Calculated properties

We ran DFT-r2SCAN on monoclinic Ce3Sb2N2 (C2/m, #12) and found that its energy above the convex hull is 38 meV per atom, its atomisation energy per atom is 5.23 eV per atom, its mass density is 7.06 g/cm^3 and its formation energy with SOC is -1.446 eV per atom. When Fe3O2F4 (C2) is calculated with r2SCAN+U, the energy above the convex hull is 36 meV per atom and the mass density is 4.48 g/cm^3.